DFT results

Q: What does GFN1-xTB (tight binding) give for WMo3S2Se6 (space group P-6m2, hexagonal) (remark: doubtful: it relaxed to a cell whose proportions differ from the given one's by over 8%)?
A: The calculated E_gap is 0.30 eV.